Simulation summary

* V3Zn6AlGa2 in C2/m: AM05 (remark: doubtful: it includes the strain energy of another functional's geometry) energy relative to the composition-weighted average of VZn2Ga and VZn2Al in their P4/mmm forms 0.762 meV atom⁻¹